Computed values

We ran DFT-r2SCAN on L21 Rh$_{2}$CuSn (biaxially strained by +1.2% in the (001) plane) and found that its frequency of the lowest Γ-point optical mode (negative values denote imaginary frequencies) is 162.9 cm^-1. When a two-dimensional (2D) nanosheet of tantalum diselenide (uniaxial ε = +1.5% along the shortest lattice translation) is calculated with MACE-MPA-0 (machine-learned potential), the frequency of the lowest Γ-point optical mode (negative values denote imaginary frequencies) is 126.7 cm^-1. We ran PET-MAD-S 1.6 (machine-learned potential) on ordered Sn$_{0.5}$Ge$_{0.5}$O$_{2}$ in P2$_{1}$/c, no. 14 (biaxially strained by +0.8% in the (001) plane) and found that its frequency of the lowest Γ-point optical mode (negative values denote imaginary frequencies) is 75.01 cm^-1. We ran PET-OMAD-S (machine-learned potential) on CdPbSSe in R3m and found that its frequency of the lowest Γ-point optical mode (negative values denote imaginary frequencies) is 65.16 cm^-1.